DFT results

delafossite YCuO2 [R-3m], Rh substituting for Cu, 1 in 7 / PBEsol / substitution energy 2.3 eV
Mg6CdZnS8 [P4/mmm], As substituting for S (next to 6 Mg), 1 in 16 / r2SCAN+D3(BJ) / substitution energy 3.6 eV
PtS [#84], Sb_Pt defect (site 2 of 3), 1/16 substitution / r2SCAN+rVV10 / substitution energy 1.5 eV
stannite Cu2CdSnS4, Si_Cu defect, 1/8 substitution / PET-OMAD-S (machine-learned potential) / substitution energy 1.7 eV